| Formula | Case | Functional | Remark | Result |
|---|---|---|---|---|
| interstitial O near the interface of amorphous HfO2 on amorphous SiO2 | 1.3 Å into the amorphous HfO2 from interface 1, bonded to 3 Hf at charge +1, bonded to 1 Hf + 1 Si at charge -2, Fermi level at the VBM of amorphous HfO2, against O2 molecules | HISS | one site in one model; the defect moves or rebonds away from this site; not checked against measurements | ΔHf (q = +1) 0.67 eV; ΔHf (q = 0) 1.39 eV |
| CH2OH adsorbed on Ir(111) with an O precoverage of 9.7 nm⁻² | 1.03 nm² cell | optB88-vdW//rev-vdW-DF2 | the same calculation in rev-vdW-DF2 missed its lab check on clean surfaces; the layer rearranges into a higher form than its reference, and a lower one may exist; the search may have missed a lower arrangement of the layer | E_f [CH4(g)/H2O(g)/H2(g) reference] 1.21 eV; ΔE_ads relative to the clean surface (positive = weaker adsorption) 0.48 eV |